1. HgGe₄Br₈ (space group C2/m, no. 12): r2SCAN+rVV10 average Bader charge of Hg 0.01 e, average Bader charge of Ge 1.00 e, average Bader charge of Br -0.50 e
2. Sr2MgPt3Si4 (space group P-4m2): r2SCAN interband ε2 at 0.5 eV 57, interband ε2 at 0.75 eV 42, interband ε2 at 1 eV 21, interband ε2 at 1.25 eV 20, interband ε2 at 1.5 eV 19, interband ε2 at 2 eV 10